Computed values

| Compound | Space group | Functional | Remark | Result |
|---|---|---|---|---|
| LaInSi | Pmmm, No. 47 | OFR2 | doubtful: it includes the strain energy of another functional's geometry | enthalpy of formation -0.59 eV atom⁻¹ |
| CdHe2TiF6 | Fm-3m, No. 225 | HSE06 | - | min. optical phonon freq. at Γ (imag. as negative) 51.56 cm⁻¹ |